Calculated properties

the gas-phase ligand exchange Ni(CH2CHCH2)Cp + BCl3 → NiCpCl + BCl2CH2CHCH2
functional: ωB97M-V//ωB97X-D3(BJ)
remark: spin-contaminated
Eckart transmission coefficient at 100 °C for the highest-energy transition state of the singlet path: 1
Eckart transmission coefficient at 200 °C for the highest-energy transition state of the singlet path: 1
Eckart transmission coefficient at 300 °C for the highest-energy transition state of the singlet path: 1
Eckart transmission coefficient at 400 °C for the highest-energy transition state of the singlet path: 1

one Al adatom on strained Pt(111) (εxx = εyy = +1.5%)
functional: r2SCAN+rVV10
remark: this method missed its lab check on metal adatoms; the slab's magnetism may be an artefact
energy of adsorption from the free atom (negative for stable adsorption): -5.362 eV

monoclinic hafnium(IV) oxide, Lu_Hf-Y_Hf pair, charge -1, spin 1/2, about C1 symmetry, nucleus: Lu with 7 O at 2.16 to 2.29 Å, part of the defect, 2.24 Å from the atom with the most spin
functional: PBEsol on HSE06 geometries
remark: this charge is never the stable one
net unpaired spin inside the atomic Voronoi polyhedron: 0.012 electrons

clean Mo(110) single-crystal surface, ordered monolayer of the sulfonic acid C10H5F17O3S (R-SO3H → RSO3* + ½ H2, R = 1H,1H,2H,2H-perfluorodecyl), molecules packed at 2.86 per nm², 1 to a cell
functional: r2SCAN+rVV10 on rev-vdW-DF2 geometries
remark: not checked against measurements
grafting energy per molecule from the vapour onto the ungrafted surface (favourable when negative): -3.45 eV
work function Φ of the uncoated substrate: 4.76 eV